Calculated properties

We ran rev-vdW-DF2 on orthorhombic intermetallic TaMo$_5$ in Cmmm, no. 65 and found that its calculated band gap is 0.00 eV. We ran DFT-r2SCAN on rhombohedral zinc gallium aluminum oxide (Zn$_2$Ga$_3$AlO$_8$) in R-3m, no. 166 (-3% equibiaxial strain in (0001)) and found that its lattice strain Δd/d$_0$ of the (0001) planes is 2.000 %. We ran AM05 on tetragonal ordered Hg$_{0.5}$Zn$_{0.5}$Te in P-4m2, no. 115 (+3% equibiaxial strain in (001)) (remark: doubtful: the gap is so narrow that the bands may be crossed or inverted) and found that its calculated band gap is 0.03 eV. We ran revPBE0 on triclinic Na$_2$La$_4$Ta$_2$S$_{11}$O in P1, no. 1 (at p = 6 GPa) and found that its calculated direct gap E$_g$,dir is 2.988 eV. When tetragonal intermetallic Nb$_5$Fe in P4/mmm, no. 123 (-0.8% equibiaxial strain in (001)) is calculated with DFT-HSE06 (remark: without LO-TO splitting), the top zone-centre optical mode is 253 cm-1. When orthorhombic intermetallic TaW$_3$ in Immm, no. 71 is calculated with DFT (LDA), the formation energy is -0.10 eV/atom. We ran DFT-HSE06 on Al2ZrO5 in Cmcm (-1% biaxial strain in the (001) plane) and found that its calculated band gap is 6.49 eV. When tetragonal intermetallic Y$_3$PdLi$_2$ in P4/mmm, no. 123 is calculated with SCAN, the DOS near E$_F$ (about ±0.4 eV) is 0.889 states/eV per atom.